Computed values

Calculations on Sn₆Se₂Te₃S (space group C2) with PBEsol yield a frequency of the lowest Γ-point optical mode (negative values denote imaginary frequencies) of -36.37 cm⁻¹.

Calculations on K2NiF4-type Rb₂ZnF₄ with HSE06 yield a frequency of the lowest Γ-point optical mode (negative values denote imaginary frequencies) of 74.99 cm⁻¹.

With PET-MAD-S 1.6 (machine-learned potential), we obtain for K2Mg2PBi (space group P4mm) a frequency of the lowest Γ-point optical mode (negative values denote imaginary frequencies) of 83.12 cm⁻¹, a κ_l,avg (300 K) of 2.561 W/(m·K), a κ_L (⊥ c, 300 K) of 3.250 W/(m·K), a phonon thermal conductivity along the c-axis at 300 K of 1.183 W/(m·K) and a κ_l,avg (300 K, no isotope scattering) of 2.582 W/(m·K).

With r2SCAN, we obtain for CoMoCu (space group P4/nmm) a frequency of the lowest Γ-point optical mode (negative values denote imaginary frequencies) of 109.1 cm⁻¹.

Calculations on B2 IrAl (+2.25% biaxial (110) strain at constant perpendicular cell length) with r2SCAN yield a frequency of the lowest Γ-point optical mode (negative values denote imaginary frequencies) of 246.1 cm⁻¹.

Calculations on La₂PdCuGe₂ (space group P6̄m2) (+1.6% [11̄00] uniaxial strain) with SevenNet-0 (machine-learned potential) yield a frequency of the lowest Γ-point optical mode (negative values denote imaginary frequencies) of 37.67 cm⁻¹.

Calculations on PtCuIn₄ (space group I422) with PET-OMat-S (machine-learned potential) yield a frequency of the lowest Γ-point optical mode (negative values denote imaginary frequencies) of 54.94 cm⁻¹.

Calculations on ordered SiS₀.₅Te₁.₅ (space group Cm) with rVV10 yield a frequency of the lowest Γ-point optical mode (negative values denote imaginary frequencies) of 48.79 cm⁻¹.

With MACE-MPA-0 (machine-learned potential), we obtain for NbMoN (space group P4/nmm) ((001) in-plane biaxial strain of -1%) a frequency of the lowest Γ-point optical mode (negative values denote imaginary frequencies) of 96.38 cm⁻¹.

Calculations on BeMgSe2 (space group P-4m2) with LDA yield a frequency of the lowest Γ-point optical mode (negative values denote imaginary frequencies) of 98.76 cm⁻¹, an average high-frequency dielectric constant of 5.516, an isotropically averaged refractive index n(λ → ∞) of 2.349 and an optical birefringence (extraordinary minus ordinary) of -0.012.

With rVV10, we obtain for WSTe (space group C2/m) a frequency of the lowest Γ-point optical mode (negative values denote imaginary frequencies) of -176.3 cm⁻¹.

Calculations on RbK₂TlBr₄ (space group P2/m) with r2SCAN yield a frequency of the lowest Γ-point optical mode (negative values denote imaginary frequencies) of 30.17 cm⁻¹, an average high-frequency dielectric constant of 2.833 and an isotropically averaged refractive index n(λ → ∞) of 1.683.

With PBEsol, we obtain for cubic perovskite BaMoO3 (space group Pm-3m) (+1.2% biaxial strain in the (001) plane) a frequency of the lowest Γ-point optical mode (negative values denote imaginary frequencies) of 132.8 cm⁻¹.

With HSE06, we obtain for Cd5SSeTe3 (space group R3m) (+0.8% uniaxial strain along [0001]) a frequency of the lowest Γ-point optical mode (negative values denote imaginary frequencies) of 22.69 cm⁻¹.

Calculations on Fe₃Ir (space group Pm3̄n) with PBEsol yield a frequency of the lowest Γ-point optical mode (negative values denote imaginary frequencies) of 102.2 cm⁻¹.

With PET-OMAD-S (machine-learned potential), we obtain for TiV₂C₂ (space group Immm) a frequency of the lowest Γ-point optical mode (negative values denote imaginary frequencies) of 215.2 cm⁻¹.